Relaxed structures from a DFT study of interstitial B at the 30° Shockley partial in C (Fd-3m)

They can include metastable forms and reference structures, such as a clean host or a free molecule. Learned potentials proposed many of the starting structures, and made any amorphous part.

The defect in the perfect supercell (BC576, charge +1), relaxed in r2SCAN:
577
Lattice="13.0796 -12.3316 0 13.0796 12.3316 0 0 0 10.0687" pbc="T T T"
C 14.532 -10.278 0.001
C 14.529 -8.737 0.003
C 11.627 -8.216 -0.001
C 15.979 -8.23 0.006
C 11.626 -6.676 0.001
C 15.973 -6.689 0.01
C 13.078 -6.164 0.003
C 17.419 -6.183 0.018
C 8.72 -4.622 0
C 13.077 -4.624 0.003
C 17.395 -4.634 0.032
C 10.173 -4.11 0.001
C 14.528 -4.11 0.006
C 5.814 -2.57 -0.001
C 10.174 -2.57 0.001
C 14.532 -2.569 0.003
C 7.267 -2.057 0
C 11.627 -2.056 0.002
C 15.985 -2.054 0.004
C 7.267 -0.518 0.002
C 11.627 -0.516 0.002
C 15.986 -0.512 0.001
C 20.343 -0.491 0.001
C 4.359 -0.006 0.001
C 8.721 -0.005 0.002
C 13.081 -0.001 0.001
C 17.439 0.004 -0.001
C 4.356 1.532 0.003
C 8.72 1.534 0.004
C 13.081 1.54 0
C 5.808 2.041 0.006
C 10.175 2.047 0.003
C 14.534 2.055 -0.001
C 5.803 3.574 0.011
C 10.175 3.586 0.005
C 7.257 4.074 0.018
C 11.627 4.106 0
C 7.249 5.593 0.032
C 18.82 -4.127 0.07
C 8.723 6.073 0.056
C 8.7 7.59 0.153
C 22.526 -2.05 1.25
C 10.894 7.704 1.249
C 12.351 8.221 1.248
C 12.353 9.764 1.249
C 12.354 -10.273 1.256
C 12.352 -8.732 1.259
C 16.707 -8.743 1.265
C 9.447 -8.215 1.256
C 13.803 -8.222 1.261
C 9.446 -6.675 1.258
C 13.801 -6.68 1.264
C 18.152 -6.694 1.275
C 6.54 -6.162 1.256
C 10.899 -6.163 1.259
C 15.25 -6.169 1.268
C 6.54 -4.623 1.257
C 10.899 -4.623 1.26
C 15.245 -4.626 1.271
C 19.588 -4.64 1.31
C 7.994 -4.11 1.258
C 12.351 -4.11 1.262
C 16.688 -4.113 1.28
C 21.049 -4.126 1.341
C 3.634 -2.57 1.256
C 7.994 -2.57 1.259
C 12.353 -2.569 1.261
C 16.707 -2.569 1.264
C 21.076 -2.571 1.252
C 5.087 -2.057 1.258
C 9.447 -2.057 1.26
C 13.806 -2.055 1.262
C 18.165 -2.054 1.262
C 0.728 -0.513 1.254
C 5.086 -0.518 1.259
C 9.448 -0.518 1.261
C 13.807 -0.514 1.26
C 18.166 -0.509 1.257
C 22.527 -0.505 1.251
C 2.18 -0.002 1.257
C 6.539 -0.007 1.261
C 10.901 -0.004 1.261
C 15.26 0.001 1.259
C 19.618 0.014 1.255
C 23.982 0.006 1.252
C 2.178 1.539 1.259
C 6.538 1.531 1.264
C 10.902 1.535 1.261
C 15.26 1.542 1.258
C 23.98 1.548 1.254
C 19.618 1.553 1.255
C 3.63 2.049 1.262
C 7.993 2.04 1.267
C 12.354 2.052 1.259
C 16.713 2.058 1.256
C 21.073 2.066 1.254
C 7.992 3.573 1.273
C 12.355 3.593 1.258
C 16.713 3.599 1.256
C 21.073 3.605 1.256
C 5.079 4.096 1.269
C 9.452 4.079 1.276
C 13.807 4.11 1.256
C 18.166 4.116 1.255
C 9.456 5.605 1.289
C 13.808 5.651 1.255
C 18.166 5.656 1.255
C 6.525 6.143 1.285
C 10.9 6.155 1.259
C 15.26 6.167 1.254
C 15.26 7.708 1.253
C 16.714 8.222 1.255
C 13.807 10.277 1.252
C 13.08 -10.788 2.515
C 14.532 -10.277 2.517
C 10.173 -8.729 2.515
C 14.53 -8.736 2.52
C 11.626 -8.218 2.517
C 15.982 -8.225 2.523
C 7.266 -6.675 2.515
C 11.624 -6.677 2.518
C 15.979 -6.684 2.526
C 8.72 -6.162 2.516
C 13.076 -6.165 2.521
C 17.43 -6.173 2.531
C 8.72 -4.622 2.517
C 13.075 -4.624 2.523
C 17.424 -4.629 2.536
C 5.814 -4.11 2.515
C 10.173 -4.11 2.518
C 14.525 -4.111 2.526
C 18.874 -4.116 2.547
C 5.814 -2.57 2.516
C 10.174 -2.57 2.519
C 14.531 -2.569 2.522
C 18.89 -2.569 2.521
C 23.255 -2.566 2.506
C 2.908 -2.056 2.513
C 7.267 -2.058 2.518
C 11.627 -2.056 2.519
C 15.984 -2.053 2.522
C 20.344 -2.05 2.508
C 2.907 -0.515 2.515
C 7.267 -0.519 2.52
C 11.628 -0.516 2.519
C 15.985 -0.512 2.518
C 20.346 -0.505 2.509
C 24.708 -0.51 2.51
C 0.002 0.002 2.512
C 4.36 -0.004 2.518
C 8.721 -0.007 2.521
C 13.081 -0.001 2.519
C 17.439 0.003 2.516
C 21.8 0.008 2.509
C 4.359 1.536 2.52
C 8.721 1.531 2.523
C 13.081 1.539 2.518
C 17.439 1.546 2.515
C 21.8 1.55 2.511
C 5.812 2.047 2.523
C 10.177 2.043 2.524
C 14.534 2.055 2.516
C 18.892 2.064 2.513
C 23.253 2.062 2.513
C 5.81 3.587 2.526
C 10.178 3.578 2.527
C 14.534 3.596 2.515
C 18.892 3.604 2.513
C 7.264 4.096 2.529
C 11.629 4.104 2.518
C 15.987 4.112 2.514
C 20.346 4.117 2.514
C 7.262 5.637 2.535
C 11.63 5.647 2.516
C 15.987 5.653 2.513
C 8.719 6.148 2.535
C 13.082 6.164 2.513
C 17.44 6.169 2.513
C 8.719 7.699 2.547
C 13.082 7.707 2.508
C 17.441 7.709 2.513
C 10.174 8.222 2.511
C 14.535 8.222 2.51
C 14.535 9.763 2.511
C 11.629 10.279 2.507
C 12.354 -10.273 3.773
C 12.352 -8.732 3.775
C 16.71 -8.739 3.781
C 9.446 -8.215 3.773
C 13.805 -8.22 3.778
C 9.446 -6.675 3.775
C 13.803 -6.679 3.78
C 18.162 -6.685 3.787
C 6.54 -6.162 3.773
C 10.899 -6.163 3.776
C 15.255 -6.167 3.783
C 6.54 -4.622 3.774
C 10.899 -4.623 3.778
C 15.254 -4.625 3.785
C 19.615 -4.629 3.792
C 7.993 -4.109 3.775
C 12.351 -4.11 3.78
C 16.706 -4.111 3.789
C 21.072 -4.11 3.772
C 3.636 -2.569 3.772
C 7.994 -2.57 3.776
C 12.353 -2.569 3.779
C 16.711 -2.568 3.781
C 21.075 -2.562 3.762
C 5.088 -2.056 3.774
C 9.447 -2.057 3.778
C 13.806 -2.055 3.779
C 18.164 -2.052 3.778
C 22.529 -2.047 3.762
C 0.73 -0.512 3.77
C 5.087 -0.516 3.776
C 9.448 -0.518 3.779
C 13.807 -0.514 3.778
C 18.166 -0.509 3.774
C 22.528 -0.505 3.765
C 2.182 0 3.773
C 6.54 -0.004 3.778
C 10.902 -0.005 3.779
C 15.259 0.001 3.777
C 19.618 0.011 3.766
C 23.982 0.007 3.767
C 2.18 1.541 3.776
C 6.54 1.535 3.78
C 10.903 1.533 3.78
C 15.26 1.543 3.775
C 23.981 1.548 3.77
C 19.618 1.552 3.768
C 7.994 2.047 3.782
C 3.633 2.052 3.778
C 12.355 2.051 3.777
C 16.712 2.059 3.773
C 21.073 2.065 3.769
C 7.994 3.587 3.784
C 12.357 3.592 3.776
C 16.713 3.6 3.773
C 21.072 3.604 3.771
C 5.084 4.104 3.784
C 9.449 4.098 3.782
C 13.809 4.109 3.773
C 18.165 4.117 3.771
C 9.45 5.64 3.782
C 13.81 5.651 3.771
C 18.166 5.656 3.772
C 6.536 6.159 3.79
C 10.904 6.162 3.773
C 15.262 6.166 3.771
C 10.91 7.707 3.762
C 15.265 7.708 3.768
C 12.362 8.222 3.764
C 16.716 8.222 3.771
C 12.359 9.765 3.765
C 13.811 10.279 3.768
C 13.082 -10.786 5.031
C 14.534 -10.275 5.034
C 10.174 -8.728 5.031
C 14.532 -8.734 5.036
C 11.627 -8.217 5.033
C 15.985 -8.223 5.039
C 7.266 -6.674 5.031
C 11.626 -6.676 5.035
C 15.984 -6.681 5.041
C 8.72 -6.162 5.033
C 13.078 -6.164 5.037
C 17.437 -6.169 5.044
C 8.72 -4.622 5.034
C 13.078 -4.624 5.039
C 17.438 -4.626 5.046
C 5.814 -4.109 5.032
C 10.173 -4.109 5.036
C 14.531 -4.11 5.041
C 18.892 -4.11 5.048
C 5.814 -2.57 5.033
C 10.174 -2.57 5.036
C 14.533 -2.569 5.039
C 18.895 -2.565 5.035
C 23.263 -2.56 5.015
C 2.911 -2.055 5.03
C 7.267 -2.057 5.035
C 11.627 -2.056 5.037
C 15.987 -2.054 5.038
C 20.347 -2.037 5.012
C 2.909 -0.514 5.032
C 7.267 -0.517 5.036
C 11.628 -0.516 5.037
C 15.986 -0.512 5.035
C 20.346 -0.495 5.019
C 24.712 -0.506 5.024
C 0.005 0.005 5.028
C 4.361 -0.002 5.034
C 8.721 -0.004 5.037
C 13.081 -0.001 5.036
C 17.438 0.005 5.032
C 21.802 0.014 5.021
C 4.36 1.539 5.036
C 8.721 1.535 5.039
C 13.081 1.54 5.035
C 17.439 1.547 5.031
C 21.801 1.554 5.026
C 10.176 2.048 5.037
C 5.813 2.05 5.038
C 14.534 2.055 5.034
C 18.89 2.069 5.026
C 23.255 2.064 5.028
C 5.812 3.591 5.041
C 10.177 3.587 5.037
C 14.534 3.597 5.033
C 18.891 3.606 5.028
C 7.267 4.103 5.042
C 11.63 4.106 5.033
C 15.987 4.112 5.032
C 20.345 4.119 5.029
C 7.267 5.645 5.043
C 11.633 5.647 5.029
C 15.988 5.653 5.031
C 8.722 6.159 5.032
C 13.087 6.165 5.028
C 17.44 6.169 5.031
C 8.729 7.709 4.993
C 13.097 7.708 5.02
C 17.441 7.709 5.031
C 10.189 8.227 5.01
C 14.543 8.222 5.024
C 14.54 9.764 5.026
C 11.636 10.284 5.021
C 21.089 -4.1 6.211
C 12.356 -10.27 6.289
C 12.354 -8.73 6.291
C 16.711 -8.738 6.297
C 9.447 -8.213 6.289
C 13.806 -8.219 6.294
C 9.446 -6.674 6.291
C 13.805 -6.678 6.296
C 18.164 -6.684 6.301
C 6.54 -6.162 6.29
C 10.899 -6.162 6.293
C 15.257 -6.167 6.298
C 6.54 -4.622 6.291
C 10.899 -4.623 6.294
C 15.259 -4.625 6.301
C 19.633 -4.629 6.301
C 7.993 -4.109 6.293
C 12.352 -4.11 6.296
C 16.714 -4.111 6.303
C 3.635 -2.569 6.29
C 7.994 -2.57 6.293
C 12.354 -2.569 6.296
C 16.715 -2.568 6.298
C 21.079 -2.536 6.251
C 5.088 -2.056 6.292
C 9.447 -2.057 6.295
C 13.807 -2.055 6.296
C 18.169 -2.052 6.295
C 22.54 -2.034 6.269
C 0.733 -0.509 6.287
C 5.087 -0.516 6.293
C 9.447 -0.517 6.295
C 13.807 -0.514 6.295
C 18.166 -0.504 6.29
C 22.534 -0.493 6.277
C 2.183 0.001 6.29
C 6.541 -0.004 6.295
C 10.901 -0.003 6.295
C 15.26 0.001 6.294
C 19.614 0.034 6.272
C 23.987 0.014 6.282
C 2.181 1.542 6.292
C 6.54 1.536 6.296
C 10.902 1.537 6.295
C 15.26 1.543 6.292
C 19.616 1.564 6.279
C 23.983 1.553 6.286
C 7.994 2.049 6.297
C 3.634 2.053 6.295
C 12.355 2.053 6.294
C 16.712 2.059 6.291
C 21.073 2.071 6.283
C 7.994 3.59 6.298
C 12.355 3.594 6.292
C 16.713 3.6 6.29
C 21.073 3.608 6.287
C 5.085 4.105 6.299
C 9.45 4.101 6.293
C 13.808 4.11 6.291
C 18.165 4.117 6.289
C 9.453 5.638 6.289
C 13.809 5.651 6.289
C 18.166 5.656 6.29
C 6.54 6.161 6.302
C 10.912 6.163 6.285
C 15.262 6.167 6.289
C 10.949 7.711 6.254
C 15.263 7.708 6.288
C 12.382 8.225 6.27
C 16.715 8.222 6.29
C 12.37 9.77 6.277
C 13.816 10.281 6.284
C 8.838 7.696 7.362
C 13.084 -10.783 7.548
C 10.175 -8.724 7.548
C 7.266 -6.675 7.549
C 5.814 -4.109 7.55
C 23.29 -2.536 7.521
C 2.909 -2.055 7.548
C 20.339 -1.964 7.499
C 2.908 -0.515 7.549
C 20.338 -0.454 7.517
C 24.719 -0.496 7.54
C 0.008 0.009 7.545
C 17.439 0.005 7.55
C 21.808 0.034 7.534
C 17.439 1.547 7.549
C 21.804 1.564 7.541
C 18.891 2.067 7.546
C 23.258 2.071 7.545
C 14.534 3.597 7.55
C 18.892 3.605 7.548
C 15.986 4.112 7.549
C 20.346 4.118 7.548
C 11.63 5.649 7.548
C 15.987 5.654 7.548
C 8.728 6.162 7.544
C 13.083 6.165 7.548
C 17.44 6.168 7.549
C 13.086 7.708 7.542
C 17.44 7.709 7.549
C 10.249 8.232 7.488
C 14.537 8.222 7.547
C 14.536 9.764 7.546
C 11.648 10.294 7.533
C 14.534 -10.275 7.55
C 14.532 -8.734 7.553
C 11.628 -8.214 7.55
C 15.983 -8.226 7.555
C 11.626 -6.675 7.552
C 15.981 -6.683 7.557
C 8.72 -6.162 7.55
C 13.079 -6.164 7.554
C 17.434 -6.177 7.56
C 8.72 -4.622 7.551
C 13.079 -4.623 7.554
C 17.441 -4.628 7.564
C 10.173 -4.109 7.553
C 14.531 -4.11 7.556
C 18.909 -4.116 7.574
C 5.814 -2.57 7.551
C 10.174 -2.57 7.553
C 14.533 -2.569 7.555
C 18.904 -2.556 7.56
C 7.267 -2.057 7.552
C 11.627 -2.056 7.554
C 15.987 -2.054 7.555
C 7.267 -0.517 7.553
C 11.628 -0.516 7.553
C 15.987 -0.512 7.552
C 4.36 -0.003 7.551
C 8.721 -0.004 7.554
C 13.081 -0.001 7.553
C 4.358 1.536 7.553
C 8.721 1.536 7.555
C 13.081 1.54 7.552
C 5.812 2.048 7.555
C 10.174 2.05 7.554
C 14.534 2.056 7.551
C 5.809 3.587 7.557
C 10.175 3.591 7.553
C 7.266 4.101 7.558
C 11.628 4.107 7.551
C 7.258 5.646 7.561
B 21.352 -3.7 8.335
C 21.11 -2.329 8.749
C 12.36 -10.264 8.807
C 16.702 -8.751 8.815
C 12.356 -8.727 8.809
C 9.447 -8.214 8.807
C 13.806 -8.218 8.812
C 9.447 -6.675 8.809
C 13.804 -6.678 8.813
C 18.131 -6.727 8.824
C 6.54 -6.162 8.808
C 10.9 -6.162 8.81
C 15.255 -6.168 8.816
C 6.54 -4.623 8.809
C 10.899 -4.623 8.811
C 15.255 -4.625 8.816
C 7.993 -4.109 8.81
C 12.352 -4.11 8.813
C 16.706 -4.111 8.822
C 3.634 -2.569 8.807
C 7.994 -2.57 8.81
C 12.353 -2.569 8.812
C 16.712 -2.568 8.814
C 5.087 -2.057 8.809
C 9.447 -2.057 8.811
C 13.806 -2.055 8.813
C 18.167 -2.052 8.812
C 22.578 -1.961 8.786
C 0.729 -0.512 8.806
C 5.086 -0.517 8.81
C 9.447 -0.517 8.812
C 13.807 -0.514 8.812
C 18.167 -0.507 8.809
C 22.56 -0.453 8.797
C 2.18 -0.002 8.808
C 6.54 -0.005 8.812
C 10.901 -0.003 8.812
C 15.26 0.001 8.811
C 19.617 0.02 8.802
C 24 0.035 8.801
C 2.177 1.537 8.81
C 6.538 1.534 8.814
C 10.901 1.537 8.812
C 15.26 1.543 8.809
C 19.618 1.556 8.806
C 23.991 1.563 8.805
C 3.628 2.045 8.812
C 7.993 2.046 8.814
C 12.354 2.053 8.811
C 16.713 2.059 8.808
C 21.074 2.068 8.804
C 7.991 3.585 8.818
C 12.354 3.594 8.81
C 16.713 3.6 8.808
C 21.073 3.606 8.806
C 5.068 4.08 8.819
C 9.446 4.101 8.813
C 13.807 4.11 8.808
C 18.166 4.116 8.807
C 9.449 5.646 8.82
C 13.807 5.652 8.807
C 18.166 5.656 8.807
C 6.487 6.073 8.84
C 10.9 6.162 8.808
C 15.26 6.167 8.807
C 10.897 7.704 8.791
C 15.261 7.708 8.806
C 12.354 8.223 8.803
C 16.714 8.222 8.807
C 12.356 9.767 8.8
C 13.809 10.278 8.804
C 19.482 -4.742 8.91
C 20.809 -4.484 9.251
C 13.081 -10.787 10.067
C 10.174 -8.727 10.067
C 7.266 -6.675 10.066
C 8.72 -6.162 10.067
C 5.814 -4.11 10.067
C 18.889 -2.573 10.067
C 23.244 -2.554 10.055
C 2.907 -2.056 10.066
C 20.35 -2.032 10.058
C 2.906 -0.517 10.067
C 24.709 -0.504 10.062
C 0.003 0.003 10.065
C 21.806 0.02 10.063
C 17.439 1.546 10.067
C 21.801 1.556 10.065
C 18.892 2.065 10.065
C 23.256 2.067 10.065
C 14.534 3.597 10.067
C 18.892 3.604 10.065
C 15.986 4.112 10.066
C 20.346 4.117 10.065
C 11.628 5.648 10.067
C 15.987 5.653 10.065
C 13.08 6.165 10.065
C 17.44 6.168 10.066
C 13.079 7.707 10.061
C 17.44 7.708 10.066
C 10.15 8.217 10.052
C 14.533 8.222 10.063
C 14.534 9.763 10.063
C 11.627 10.28 10.059
